DFT results

At the r2SCAN+rVV10 level, the reaction 1/2 H2(g) → H(surface) on 4H-SiC(000-1):H (one H per top C atom) following adsorption of 6.1 H per square nanometre (surface unit cell of 0.98 nm²) (remark: this method missed its lab check on metals; a rebuilt layer, which a real surface needn't reach; on the hexagonally stacked one of this polytype's two terraces) shows an average ΔE of reaction over the coverage range from zero to the present coverage of 0.08 eV and an average reaction energy from 4.1 per nm² to this coverage of -0.44 eV.